At the HSE level, CrRh2Te4 (C2/m) shows a theoretical band gap of 0.0 eV.
At the r²SCAN+U+rVV10 level, (NH$_3$OH)$_2$TiF$_6$·2H$_2$O (P2$_1$/c, monoclinic) shows a modulus of rigidity (G) of 11.4 GPa, an elastic modulus of 30.4 GPa, a Poisson coefficient of 0.33, a mass per unit volume of 2.14 g/cm3, a K of 25.4 GPa and a universal anisotropy index A^U of 1.5.